DFT results

cubic Ni [Fm-3m], I interstitial (I_i), ferromagnetic, I takes a site of Ni and pushes that atom out, under 1 bar of I2, if no compound forms | PBEsol on rescaled RPBE geometries (remark: not checked against measurements; the lowest interstitial has a host atom off its site, which may take a high barrier to reach; in the undisturbed crystal it would dissolve less, bind to vacancies more strongly and perhaps move faster; the small cell strains the interstitial, raising its energy) | log₁₀ ceq (dissolved I atoms per host atom, T = 100 °C): -92.8 | log₁₀ ceq (dissolved I atoms per host atom, T = 400 °C): -52.9 | log₁₀ ceq (dissolved I atoms per host atom, T = 800 °C): -34.3